Compound  System  Functional  Remark  q(E_F = E_VBM), Si0.75Ge0.25 [e]  Stable charge state for the Fermi level at the Si0.75Ge0.25 conduction band minimum [e]
a Si vacancy near the interface of pseudomorphic Si on Si0.75Ge0.25(001)  2.1 Å into the Si0.75Ge0.25 from interface 1, at a site bonded to 4 Si  HSE  one site in one model; shallow levels aren't counted; a nearby site is lower; a lower state of another sort isn't counted  1  -2
substitutional S on the Si site near the interface in the HfO2/SiO2/Si0.75Ge0.25(001) stack, Si0.75Ge0.25 strained to Si  2.5 Å into Si0.75Ge0.25 from interface 1 (top (001) face of Si0.75Ge0.25, in contact with SiO2)  HISS  one site in one model; shallow levels aren't counted; includes a wider rearrangement of the stack  2  0.00
silicon vacancy near the interface between SiO2 and Si0.75Ge0.25(001) strained to the Si lattice  at a depth of 0.9 Å in the Si0.75Ge0.25 from interface 1, with 2 O + 2 Si as nearest neighbors  HSE  one site in one model; shallow levels aren't counted; the defect moves or rebonds away from this site; includes a wider rearrangement of the stack  0.00  -1